formula, space group, case, method, result
Sc₆RuGa₂(10-10) surface, P-62m, d_slab = 19.8 Å, BEEF-vdW, density of states N(E) averaged over approximately EF ± 0.2 eV 1.331 states/eV per atom
ordered W₀.₅Mo₀.₅Pd₂(1 0 1) surface, P4/mmm, d_slab = 10.6 Å, r2SCAN, mean nearest-neighbour distance 2.632 Å; film thickness t from the outermost nuclear positions 9.861 Å; shortest interatomic distance 2.491 Å
Li2CdTl, F-43m, "(110) surface, 7.1 Å film", MACE-MPA-0 (machine-learned potential), E_surf 0.5 J/m^2
Sr₃Al₂Hf₃O₁₂, R3, "neutral Al monovacancy (site 2 of 2), supercell size: 40 atoms, reference: pure elements", r2SCAN, E_f 11.8 eV